{"compound": "single gas-phase pair of neutral Ti and W atoms", "system": "most stable electronic state found, E = 0 for the dissociated atoms", "method": "scalar-relativistic LDA", "remark": "not checked against measurements", "pair potential V(r) at r = 0.7 Å [eV]": 632.8, "pair potential V(r) at r = 0.8 Å [eV]": 359.5, "pair potential V(r) at r = 0.9 Å [eV]": 206.9}
{"compound": "SiBr3Cl* → SiBr2Cl* + Br* on the Si-terminated Mo3Si(110) surface", "method": "harmonic transition-state theory on RPBE//rev-vdW-DF2", "remark": "DFT didn't follow the whole path", "lg(k_rev/s⁻¹) at 300 °C, site-normalised, unit coverages": -1.1, "log10 of the reaction probability per incident gas molecule at 300 °C": -10.3}
{"compound": "(101)-oriented alpha-cristobalite SiO2 with 4.9 Q3 Si-OH surface sites per nm²", "system": "band of the bend of OH bonded to Hf (mixed with the torsion of OH bonded to Si; Hf-O stretch of OH bonded to Hf; one mode per cell) at the reacting site after the step Hf-O-H* + ZrCl4 → Hf-O-ZrCl3* + HCl (earlier: HfCl4 binds at O-H and loses Cl as HCl, then H2O replaces the grafted group's Cl with OH, releasing HCl (three times)), cell area 1.6 nm²", "method": "PBEsol", "remark": "such values missed their lab check in r2SCAN+rVV10; the product may have lower forms", "harm. freq. [cm^-1]": 490}
{"compound": "Al3Sc", "space_group": "Pm-3m", "system": "N trapped at a vacancy of Sc, N next to 4 Al and 1 Sc", "method": "RPBE on rescaled r2SCAN geometries", "remark": "not checked against measurements", "E_b of interstitial N to the vacancy (no ZPE, E_b > 0 for attraction) [eV]": 0.23, "N–vacancy binding energy (relative to interstitial N, positive for attraction, with r2SCAN ZPE correction) [eV]": 0.23}
{"compound": "free-standing ZrO2 slab (parent phase: antipolar orthorhombic Pbca, orientation: (010), cation layers: 2)", "system": "Miller indices referred to a 10.1 × 5.3 × 5.1 Å cell, clean surface", "method": "one-shot HSE06 on r2SCAN+rVV10 orbitals and geometries", "remark": "not checked against measurements", "bulk energy of the parent phase with respect to monoclinic P21/c bulk [meV per cation]": 54.5}
{"compound": "amorphous SiC:H dielectric whose H atomic fraction is 42% (represented by Si40C44H60)", "system": "reaction Si-CH3 + H2 → Si-H + CH4 of one molecule with one Si-CH3 bond, lowest-lying among such bonds considered", "method": "rev-vdW-DF2 on r2SCAN+rVV10 geometries", "remark": "barely checked against measurements; the glass is a bond-switching model; probably about 0.2 eV too low, to judge by coupled cluster on molecules", "transition-state energy relative to the gas-phase molecule and pristine glass [eV]": 2.54}
{"compound": "decomposition of surface-bound MoF4 to surface-bound MoF3 and fluorine adatom on Mo(110)", "method": "harmonic transition-state theory on r2SCAN+rVV10//rev-vdW-DF2", "remark": "the same calculation in rev-vdW-DF2 missed its lab check on barriers", "decadic logarithm of the forward rate coefficient in s⁻¹ at 200 °C": 7.3, "decadic logarithm of the forward rate coefficient in s⁻¹ at 300 °C": 8.3, "decadic logarithm of the forward rate coefficient in s⁻¹ at 400 °C": 9.0, "lg(k_rev/s⁻¹) at 300 °C, site-normalised, unit coverages": 7.4}
{"compound": "Ru(0001) with no preadsorbed species", "system": "band of the rock of CH3 bonded to Ru and Si (mixed with the rock of CH3 bonded to Si; the 3rd highest in wavenumber of 3 such; 3 modes per cell) at the reacting site before the step Cl* + SiMe3* → SiMe3Cl (earlier: SiMe3Cl dissociates at its bond to Cl), cell area 1.0 nm²", "method": "r2SCAN+rVV10", "remark": "not checked against measurements", "IR band intensity per simulation cell (electric field along the surface normal) [km/mol]": 3.4}
{"compound": "beta-N4Si3", "space_group": "P6_3/m, #176", "system": "Sb_Si, charge 0, spin 1/2, about Cs symmetry, nucleus: Si with 4 N at 1.71 to 1.74 Å, 5.89 Å from the atom with the most spin, mean of 2 alike", "method": "HSE06", "remark": "this charge is never the stable one; the isotropic part lacks core polarization", "²⁹Si Fermi contact term [MHz]": -7.46, "²⁹Si dipolar hyperfine coupling T (A∥ = a_iso + 2T) [MHz]": -0.50}
{"compound": "the gas-phase dissociative ionization e⁻ + CoCl2(tmeda) → CoCl(tmeda) + Cl⁺ + 2 e⁻", "system": "tmeda: tetramethylethylenediamine", "method": "ωB97M-V//ωB97X-D3(BJ)", "remark": "not checked against measurements", "thermochemical threshold at 0 K [eV]": 17.28}
{"compound": "unsupported 4-cation-layer Hf0.5Zr0.5O2 (001) slab cleaved from the centrosymmetric orthorhombic Pbcn phase", "system": "Miller indices referred to a 5.0 × 5.7 × 5.2 Å cell, alternating Hf and Zr planes, clean surface", "method": "r2SCAN+rVV10", "remark": "not checked against measurements; the k-mesh can miss a band edge", "ionisation potential averaged over the two faces [eV]": 6.90, "electron affinity averaged over both surfaces [eV]": 2.86, "calculated E_g (counting any surface states) [eV]": 4.04}
{"compound": "Si(100)-(2×1), with one H on each dimer atom", "system": "HfCl4 adsorbed on a full inhibitor layer of butylphosphonic acid (bound by BuPO3H2 + H* → PC4H10O3* + H2; 5.1 per nm²), less one molecule per cell,, 1.18 nm² cell, gas at 10 Pa", "method": "transition-state theory on optB88-vdW//r2SCAN+rVV10", "remark": "not checked against measurements; with estimated vibrations", "log₁₀ of the equilibrium fractional surface coverage of the undissociated molecule at 250 °C, reactions excluded": -3.0}